Computed values

| Compound | Symmetry | System | Method | Remark | Result |
|---|---|---|---|---|---|
| baddeleyite-type HfO2 | - | barium incorporated on the hafnium sublattice adjacent to fluorine incorporated on the oxygen sublattice, 3-fold Hf-coordinated O site, mean distance 2.08 Å, total magnetic moment 1 μB for q = 0 and 0 μB for q = -1 | r²SCAN | one charge is never the lowest (negative U); this method missed its lab check | acceptor ionization energy (1-/0) 0.71 eV; (1-/0) acceptor level below the conduction band 3.87 eV |
| the aqueous cleavage of the Ti-N bond of Ti(OOH)(OH)2-NHTi(OH)3 (a cluster model of titanium nitride in peroxide) by F⁻ | - | 3 further explicit waters, etchant at 1 mol/L, a path on which the metal first binds the new group | LC-ωPBE-D3(BJ)/SMD//B3LYP-D4 | this method missed its lab check; the metal has fewer neighbors than in many solids, so may react far more easily than its film; the metal may hold too few waters; ωB97M-V's barriers on metals are below measured ones; forms with a further bridge, which can be much lower, were left out | effective activation Gibbs energy at 25 °C (maximum rise above the lowest preceding minimum, reactants included) 32.0 kJ/mol; log₁₀(k_TST/s⁻¹) per bond (25 °C, [etchant] = 1 M) 7.2 |
| ferroelectric LiNbO3 | R3c | Cd on Nb's site | DD-RSH-CAM | - | Cd–O nearest-neighbour bond length for charge +3 2.12 Å; off-center displacement of Cd (charge state +3) 0.46 Å; Cd–O nearest-neighbour bond length for charge +1 2.13 Å; off-center displacement of Cd (charge state +1) 0.30 Å; Cd–O nearest-neighbour bond length for charge -2 2.15 Å; off-center displacement of Cd (charge state -2) 0.10 Å |
| amorphous In-Ga-Zn oxide (In:Ga:Zn = 1:3:6) | - | O atom (bonded to 1 Ga and 2 Zn; 3.36 Å from the defect) at an O vacancy holding one H (charge +1; as H on metal; the missing O was bonded to 4 Zn; nearest metals Zn at 1.8 Å, Zn at 2.1 Å, Zn at 2.7 Å, Zn at 2.8 Å and Ga at 3.5 Å) | r²SCAN | such values missed their lab check; a learned potential made the glass | C_Q(¹⁷O) 5.11 MHz; electric field gradient asymmetry parameter 0.24 |
| product complex of the gas-phase protolysis Ni(CH2CHCH2)Cp + CH3SH → Ni(CH2CHCH2)(CH3S) + CpH | - | spin singlet | PBE0-D3(BJ)//ωB97X-D3(BJ) | not checked against measurements | enthalpy relative to the separated reactants at 298 K 3.3 kJ/mol |
| otherwise uncovered AlN(10-10) | - | reaction C2H5* + H* → C2H6(g) (recombinative desorption) at two top atoms that face each other across a trough (Al-C2H5 and N-H), A_cell = 1.23 nm² | HSE06-D3(BJ)//r²SCAN+rVV10 | its k-points omit Γ, so the gap may be too wide; the initial surface has a lower form | computed E_gap (thin slab, incl. surface states, before reaction) 3.42 eV; ε_HOMO of the starting slab relative to the vacuum level -5.89 eV; E_LUMO − E_vac of the slab before reaction -2.47 eV |
| rutile TiO2 | P42/mnm | Al on Ti's site next to interstitial H, charge 0, atom: O with 1 H at 0.98 Å, 1 Al at 1.95 Å and 2 Ti at 2.15 to 2.16 Å, 1.0 Å from the defect | r²SCAN ΔSCF | such values missed their lab check | E_B(O 1s) − E_B(O 1s, perfect crystal) 1.84 eV; initial-state O 1s binding-energy shift with respect to the pristine crystal 0.67 eV; final-state relaxation contribution to the O 1s BE shift from the perfect-lattice value 1.17 eV |
| gas-phase oxidative addition TaHCp2 + CH4 → TaH2(CH3)Cp2 | - | - | r²SCAN-D4//ωB97X-D3(BJ) | the same calculation in ωB97M-V missed its lab check on activation energies; strong spin-orbit coupling is left out | activation enthalpy ΔH‡ at 298 K for the singlet pathway from isolated reactants 26.9 kJ/mol |
| gaseous VO | - | name: vanadium monoxide | ωB97M-V//ωB97X-D3(BJ) | - | adiabatic electron affinity EA_ad 1.14 eV |
| VN | P-6m2 | Si solute, element-rich limits at μ_i = μ_i(pure element) or where a vacancy formation energy reaches zero, other compounds neglected | r²SCAN | not checked against measurements | activation energy for interstitial diffusion at equilibrium under V-rich conditions, referenced to the most stable site 6.68 eV; activation energy for interstitial diffusion at equilibrium under N-rich conditions, referenced to the most stable site 9.39 eV |
| the reactant complex of the gas-phase protolysis AlH(CH3)(OH) + H2O → AlH(OH)2 + CH4 | - | singlet | PBE0-D3(BJ)//ωB97X-D3(BJ) | not checked against measurements | enthalpy relative to the separated reactants at 298 K -74.3 kJ/mol |
| pristine (110) facet of Ta | - | ordered monolayer of the amine C10H6F17N (R-NH2 → RNH2*, R = 1H,1H,2H,2H-perfluorodecyl), surface density 2.61 molecules per nm², 1 in each cell | r²SCAN+rVV10 on rev-vdW-DF2 geometries | this kind of calculation missed its lab check; such changes were mostly too negative | ΔWF upon coating -1.54 eV |
| a-SiOₓ (x = 1.5, Si44O66 model) | - | reaction Si-O + H2 → Si-H + H-O of one molecule with one Si-O bond, at one 1.63 Å bond picked as typical, with the attacked Si bonded to 3 O and 1 Si, and the leaving O to 2 Si at an angle of 146° to the bond, at the transition state | r²SCAN+rVV10 | the glass is a bond-switching model | net Bader charge of the silicon atom under attack 2.55 e; Bader charge q(O) of the leaving atom -1.55 e; Bader charge q of the attacking H from the incoming molecule -0.61 e; net atomic charge of the transferred H from Bader analysis 0.60 e |
| otherwise clean Si(001)-2×1 | - | reaction Br* + H* → HBr(g) (recombinative desorption) at facing atoms of two dimer rows (Si-Br and Ge-H), A_cell = 2.36 nm² | RPBE//r²SCAN+rVV10 | r2SCAN+rVV10 missed its lab check on barriers; a state with two lone dangling bonds may have a lower, spin-polarized form; no saddle was found | E_a 1.47 eV |
| amorphous Ga-Zn mixed oxide with a molar Ga-to-Zn ratio of 1:2 | - | O atom (bonded to 2 Ga and 2 Zn at 1.86 to 2.45 Å), no defects, quench #4 | r²SCAN | such values missed their lab check; a learned potential made the glass | C_Q(¹⁷O) -3.64 MHz; electric field gradient asymmetry parameter 0.74 |
| ZrSiO4 | I41/amd | interstitial Ag | r²SCAN with HSE06 band edges | a lower state may be missing; the carriers may be the host's own | zero-phonon line for electron capture in charge state +2 4.99 eV; relaxation energy for electron capture in charge state +2 1.11 eV; avg. phonon energy (e⁻ capture at q = +2) 74 meV; classical barrier for nonradiative electron capture in the +2 charge state 3.39 eV; full width at half maximum of the emission band at 300 K for electron capture at charge +2 0.71 eV |
| pristine tungsten (110) surface | - | one impact of a neutral 75 eV Ar atom, incidence: normal, aim offset: 0.1 Å from center of widest top-layer gap, impact parameters: 1.57 Å (W, top) and 1.73 Å (W, top), slab: 0 K, depth origin: highest host atom (negative = above) | r²SCAN molecular dynamics | one trajectory, not a mean | projectile depth at 0.7 fs -3.97 Å; projectile depth at 4.1 fs -3.32 Å; projectile depth at 7.5 fs -2.67 Å; projectile depth at 11 fs -2.02 Å; projectile depth at 14.4 fs -1.37 Å; projectile depth at 18.1 fs -0.73 Å |
| the first intermediate in the aqueous cleavage of the Si-Ge bond of Si(OH)3-Ge(SiH3)3 (a cluster model of SiGe) by water | - | 3 further explicit waters, in pure water, associative path; at this point: adduct | B3LYP-D4/C-PCM | - | silicon–germanium separation along the bond to the leaving group 2.403 Å |
| amorphous SiO2 with 1.4 free OH per nm² | - | etch step (*O)2Si(OH)2 + H2O(g) → (*O)Si(OH)3 + *OH (H2O breaking the Si-O back bond, with a neighbouring group of the surface as the proton's relay; once the site has reacted with 1 H2O), at the Si that starts bonded to O at 1.61, O at 1.62, O at 1.63 and O at 1.63 Å, whose 1.63 Å bond breaks, 1.45 nm² cell | transition-state theory on HSE06-D3(BJ)//r²SCAN+rVV10 | r2SCAN+rVV10 missed its lab check on barriers; one patch of a glass that a learned potential made; one site of one small amorphous model; the surface is metastable, as it has a lower form | base-10 logarithm of the reaction rate in s⁻¹ per unoccupied site, starting from the gaseous reactant at 1 Torr and 25 °C -32.4; base-10 logarithm of the reaction rate in s⁻¹ per unoccupied site, starting from the gaseous reactant at 1 Torr and 250 °C -17.7; base-10 logarithm of the reaction rate in s⁻¹ per unoccupied site, starting from the gaseous reactant at 1 Torr and 600 °C -9.8; log10 of the rate constant in s⁻¹ for passage from the adsorbed state through the TS at 25 °C -29.7; log10 of the rate constant in s⁻¹ for passage from the adsorbed state through the TS at 250 °C -11.4; log10 of the rate constant in s⁻¹ for passage from the adsorbed state through the TS at 600 °C -1.6 |
| 4H-SiC | - | chlorine incorporated on the carbon sublattice adjacent to vanadium incorporated on the silicon sublattice, on the quasi-cubic site of C and the quasi-cubic site of Si, net spin 3 μB at charge +1 and 2 μB at charge 0 | r²SCAN | the spin is unsure; such values missed their lab check | PL FWHM (0 K, hole capture, initial charge 0) 0.43 eV |
| CH3 on the Si-terminated IrSi(011) surface (axes b < a < c) with a precoverage of 19.1 Ir per nm² | - | slab cell with a surface area of 1.57 nm² | rev-vdW-DF2 | this method missed its lab check on clean surfaces; an adsorbed state may be short-lived | energy of adsorption (negative = exothermic) -2.64 eV; ΔE_ads relative to the clean surface (positive = weaker adsorption) 0.06 eV |
| MgO | - | zirconium incorporated on the magnesium sublattice, charge 0, spin 1, about D4h symmetry, nucleus: Zr with 6 O at 2.21 to 2.28 Å, part of the defect and with the most spin | DD-PBE0 on HSE06 geometries | hardly checked against measurements for such a metal; the orbital term is left out, and may be large; the isotropic part lacks core polarization | anisotropic component (A∥ − A_iso)/2 of the ⁹¹Zr hyperfine tensor -10.3 MHz |
| CH3CH2CH3 adsorbate on Pt(111) | - | - | optB88-vdW//rev-vdW-DF2 | the same calculation in rev-vdW-DF2 missed its lab check | energy of adsorption (negative = exothermic) -0.51 eV; formation energy referenced to gas-phase CH4 and H2 0.83 eV |
| reaction Ni(iPr-dad)2* → Ni(iPr-dad)* + iPr-dad* on Ni/Si-terminated NiSi(111) precovered with 7.8 Ni per nm² | - | 1.54 nm² cell, iPr-dad: 1,4-diisopropyl-1,4-diazabutadiene | r²SCAN+rVV10//rev-vdW-DF2 | the same calculation in rev-vdW-DF2 missed its lab check on clean surfaces' barriers; DFT didn't follow the whole path | reaction barrier measured from the adsorbed reactant 1.19 eV; transition-state energy referenced to the vapor-phase reactant -2.24 eV |
| Si adatom on Zr(0001) | - | - | PBEsol | - | distance to the closest Zr atom at the transition state for the easiest surface hop 2.59 Å; adatom z coordinate at the saddle point of the easiest hop, with the clean surface's topmost atom at z = 0 1.82 Å; magnitude of the adatom's Hirshfeld spin moment at the transition state of the lowest-barrier hop 0.00 Bohr magnetons |
| a 2-atom Sn cluster on bare ZrN(100) | - | lowest form found, unreacted with the surface | PBEsol | the same calculation in r2SCAN+rVV10 missed its lab check; the program warned about an electronic state | cohesive energy per atom of the adsorbed cluster, including its bonding to the surface, vs. free atoms (positive = bound) 3.72 eV |
| extra Ge atom in organosilicate glass (SiCOH) with one methyl group to each Si | - | in the 0 charge state, mean over the most stable site of each cell | r²SCAN+rVV10 on r²SCAN geometries | not checked against measurements; the glass is a bond-switching model | E_sol (ref. bulk Ge) 1.89 eV; solution energy relative to a free Ge atom -2.16 eV |
| amorphous In-Zn mixed oxide with a molar In-to-Zn ratio of 2:1 | - | In atom (neighbours O at 2.09, 2.14, 2.21 and 2.23 Å; H at 2.14 Å; nearest metal In at 3.17 Å; 1.76 Å from the defect) at an O vacancy with one H 3.1 Å away (charge 0; as H on metal; the missing O was bonded to 3 In and 1 Zn; the metals nearest to the vacant site are In at 1.8 Å, In at 2.2 Å, In at 2.2 Å, In at 3.4 Å and In at 3.5 Å) | r²SCAN | not checked against measurements; a learned potential made the glass; the structure isn't a minimum in HSE06; this method's Ga and In couplings were 30 to 70% too small in two measured radicals; the isotropic part lacks core polarization; this form is never the stable one in HSE06 | ¹¹⁵In hyperfine tensor average (A_xx + A_yy + A_zz)/3 1246 MHz; smallest-magnitude principal value of the ¹¹⁵In hyperfine tensor 1193 MHz; ¹¹⁵In HFCC (intermediate-magnitude principal component) 1194 MHz; largest-magnitude principal value of the ¹¹⁵In hyperfine tensor 1351 MHz |
| amorphous In-Ga-Zn-O (In:Ga:Zn = 4:2:3) | - | H atom (neighbours Ga at 1.58 Å (which has 3 O); nearest O at 2.52 and 2.66 Å) at an O vacancy with one H 3.4 Å away (charge -1; as H on metal; the missing O was bonded to 1 In, 1 Ga and 2 Zn; the metals nearest to the vacant site are In at 1.4 Å, In at 2.1 Å, In at 2.1 Å, Zn at 3.0 Å and Ga at 3.4 Å) | r²SCAN | such values missed their lab check, which had only other elements; a learned potential made the glass; metals trap two of the electrons, and in HSE06 such forms are almost never as stable as charge +1 | C_Q(²H) 0.066 MHz; electric field gradient asymmetry parameter 0.05 |
| amorphous InGa3Zn2O8 capped with amorphous Al2O3 | - | O atom (bonded to 4 Al at 1.80 to 2.07 Å; 4.6 Å into the amorphous Al2O3 from the interface) in a stack | HSE06 ΔSCF | atoms' shifts narrowly missed their lab check; one small model of the interface | core-level shift (CLS) of O 1s from its mean binding energy at interior sites of the amorphous Al2O3 0.45 eV |
| ordered Hf0.5Zr0.5O2 | P2_1 | iron interstitial defect, alloy with ordered site occupancies | HSE06 | a lower state may be missing; this method missed its lab check on levels | PL FWHM (300 K, hole capture, initial charge +1) 0.63 eV |
| clean (10-10) facet of GaN | - | ordered monolayer of the thiol C6H5F9S (R-SH → RS* + H*, R = 1H,1H,2H,2H-perfluorohexyl, H* on a surface anion), surface density 2.03 molecules per nm², 1 in each cell | r²SCAN+rVV10 on rev-vdW-DF2 geometries | this kind of calculation missed its lab check; such changes were mostly too negative | Φ_coated − Φ_uncoated (step in E_vac at zero band bending) 0.67 eV |